Simulation summary

| crystal | space group | system | theory | result |
|---|---|---|---|---|
| Ti2Mo2CN3 | R3m, #160 | - | rVV10 | mean density of states in a window of roughly ±0.2 eV centred on EF 0.511 states/eV per atom |
| hafnium niobium aluminum silicide Hf3NbAlSi3 | Pm, #6 | - | DFT (PBEsol) | Nb-site bond length averaged over the 7 nearest neighbours 2.717 Å |
| PtZrSn2S4Se4 | - | two-dimensional (2D) nanosheet | DFT (r2SCAN) | EA 5.38 eV |
| zinc copper tin oxide ZnCu2SnO5 | P3m1, #156 | - | DFT-LDA | net spin moment 0.02 μ_B/atom |